crystal  symmetry  system  theory  remark  result
rhombohedral CaLa2CrO6  R-3  -  PBEsol+DMFT  -  highest long-lived on-site d-electron moment in the paramagnetic (PM) phase 1.950 μ_B; largest instantaneous d-shell moment m_inst 2.284 μ_B
monoclinic Hg8Zn4Se6Te3S3  Cm  -  Stillinger-Weber (force field)  -  average volume per atom 27 Å³ per atom
(110)-oriented cubic double perovskite Ba2YMoO6 surface  -  11.8 Å film  r²SCAN  -  computed band gap 0.0 eV
(10-11)-oriented trigonal Pd4Cu3Al2 surface  P-3m1  9.9 Å film  r²SCAN  -  surface energy 2.0 J/m2
Ca2Pt3PdSi4  C222  Sb substituting for Si (site 2 of 3), 1 in 12  PET-OMat-S (machine-learned potential)  -  substitutional energy 1.1 eV
(001)-oriented tetragonal Pd2Te surface  I4/mmm  4.1 Å film  rev-vdW-DF2  doubtful: it includes the strain energy of another functional's geometry  surface energy 1.4 J/m2
monoclinic CaFeO2Br  C2/m  -  r²SCAN  -  highest spin magnetic moment among all atomic sites 4.092 μ_B
Heusler TiCu2Al  -  Zn-for-Al substitution, 1 in 8  r2SCAN+SOC  -  substitutional energy 0.4 eV